Calculated properties

With r2SCAN+rVV10 with HSE06 band edges, we obtain for Tm(0001) on Y2O3(110) (remark: this method failed a lab check: a barrier's change between two metals on one substrate; 4f levels left out) an electron barrier of 0.825 eV and a hole barrier of 4.85 eV.
With r2SCAN+rVV10 with HSE06 band edges, we obtain for Mo5Ge3(100) on AlF3(01-12) (remark: this method failed a lab check: a barrier's change between two metals on one substrate) an electron barrier of 1.76 eV and a hole barrier of 8.99 eV.
With r2SCAN+rVV10 with HSE06 band edges, we obtain for Co2FeAl(100) on KMgF3(100) (remark: this method failed a lab check: a barrier's change between two metals on one substrate) an electron barrier of 3.20 eV and a hole barrier of 6.60 eV.
Calculations on Im-3m W(100) on Fm-3m NaF(100) with r2SCAN+rVV10 with HSE06 band edges (remark: this method failed a lab check: a barrier's change between two metals on one substrate) yield an electron barrier of 1.40 eV and a hole barrier of 7.44 eV.
With r2SCAN+rVV10 with HSE06 band edges, we obtain for Hf2S(0001) on MgO(100) (remark: this method failed a lab check: a barrier's change between two metals on one substrate) an electron barrier of 2.05 eV and a hole barrier of 4.65 eV.
With r2SCAN+rVV10 with HSE06 band edges, we obtain for Rh(001) on SiO2(0001) (quartz structure) an electron barrier of 2.87 eV.
Calculations on Pt3Si(11-1) on CaS(100) with r2SCAN+rVV10 with HSE06 band edges (remark: this method failed a lab check: a barrier's change between two metals on one substrate) yield an electron barrier of 1.19 eV and a hole barrier of 2.21 eV.
Calculations on SrRuO3(100) on cubic ZnS(110), lattice match 2 with r2SCAN+rVV10 with HSE06 band edges (remark: this method failed a lab check: a barrier's change between two metals on one substrate) yield an electron barrier of 1.62 eV and a hole barrier of 1.79 eV.
Calculations on TiSi2(111) (Fddd) on MgO(100) with r2SCAN+rVV10 with HSE06 band edges (remark: this method failed a lab check: a barrier's change between two metals on one substrate) yield an electron barrier of 3.38 eV and a hole barrier of 3.31 eV.
Calculations on K(110) on ZrO2(−111) (baddeleyite type) with r2SCAN+rVV10 with HSE06 band edges yield an electron barrier of 0.417 eV.
With r2SCAN with HSE06 band edges, we obtain for Si(110) contacted by IrGe an electron barrier of 0.628 eV and a hole barrier of 0.491 eV.
With r2SCAN+rVV10 with HSE06 band edges, we obtain for NdPt2(111) on AlN(11-20) (remark: this method failed a lab check: a barrier's change between two metals on one substrate; 4f levels left out) an electron barrier of 2.53 eV and a hole barrier of 3.11 eV.
Calculations on monolayer WSSe (Se side down) on Tl(0001) with r2SCAN+rVV10 with HSE06 band edges (remark: this method failed a lab check: a barrier's change between two contacts, against spectra) yield an electron barrier of 0.536 eV and a hole barrier of 1.39 eV.
Calculations on Y3Si5 on Ga2AsSb(110) with r2SCAN with HSE06 band edges (remark: this method failed a lab check: a barrier's change between two contacts on one III–V crystal; this method failed a lab check: a barrier's change between two nitrides or other such compounds on Si or Ge) yield an electron barrier of 0.0717 eV and a hole barrier of 0.340 eV.
With r2SCAN with HSE06 band edges, we obtain for Li on BP(001) (remark: this method failed a lab check: a barrier's change between two contacts on one III–V crystal; this method failed a lab check: a barrier's change between two nitrides or other such compounds on Si or Ge) an electron barrier of 0.718 eV and a hole barrier of 1.23 eV.
With r2SCAN+rVV10 with HSE06 band edges, we obtain for Pm-3m FeRh(110) on F-43m SiC(110) (remark: this method failed a lab check: a barrier's change between two metals on one substrate) an electron barrier of 0.865 eV and a hole barrier of 1.36 eV.
With r2SCAN+rVV10 with HSE06 band edges, we obtain for tetragonal YSi2(001) on TiO2(112) (I41/amd) (remark: this method failed a lab check: a barrier's change between two metals on one substrate) an electron barrier of 0.181 eV and a hole barrier of 3.41 eV.
Calculations on PtAl(100) on AlGaN2(110) [wurtzite (10-10)], lattice match 2 with r2SCAN+rVV10 with HSE06 band edges (remark: this method failed a lab check: a barrier's change between two metals on one substrate) yield an electron barrier of 2.08 eV and a hole barrier of 2.31 eV.
Calculations on Ti(10-11) on ZnSiAs2(100) with r2SCAN+rVV10 with HSE06 band edges (remark: this method failed a lab check: a barrier's change between two metals on one substrate) yield an electron barrier of 1.19 eV and a hole barrier of 0.502 eV.
With r2SCAN+rVV10 with HSE06 band edges, we obtain for PdTe2(0001) on Li2Te(111) (remark: this method failed a lab check: a barrier's change between two metals on one substrate) an electron barrier of 2.44 eV and a hole barrier of 0.478 eV.
Calculations on P-62m TaN(10-10) on R-3c GaF3(10-11), fit 2 with r2SCAN+rVV10 with HSE06 band edges (remark: this method failed a lab check: a barrier's change between two metals on one substrate) yield an electron barrier of 0.434 eV and a hole barrier of 7.33 eV.
Calculations on Nb(110) on fluorite-structured ThO2(111) with r2SCAN+rVV10 with HSE06 band edges yield an electron barrier of 1.64 eV.
With r2SCAN+rVV10 with HSE06 band edges, we obtain for CrB(111) on BeS(100), lattice match 2 (remark: this method failed a lab check: a barrier's change between two metals on one substrate) an electron barrier of 2.05 eV and a hole barrier of 2.02 eV.
With r2SCAN with HSE06 band edges, we obtain for Si(001) contacted by Er3Si5 (remark: 4f levels left out) an electron barrier of 0.174 eV and a hole barrier of 0.945 eV.